Within r2SCAN+rVV10, a tetragonal P4mm PbTiO₃(001) ferroelectric capacitor with Pt(001) electrodes under short-circuit boundary conditions (17 cation planes thick, ending in TiO2, fcc Pt strained to fit the film, abrupt single-domain model, with Zr in place of all the outermost cations at its top interface, polarized toward the top interface, planes counted from the interface that the polarization points away from) (remark: not checked against measurements) is found to have a mean cation Bader charge in cation plane 7 of 2.28 e, a mean cation Bader charge in cation plane 8 of 1.42 e, a mean cation Bader charge in cation plane 9 of 2.28 e, a mean cation Bader charge in cation plane 10 of 1.42 e, a mean cation Bader charge in cation plane 11 of 2.28 e and a mean cation Bader charge in cation plane 12 of 1.42 e.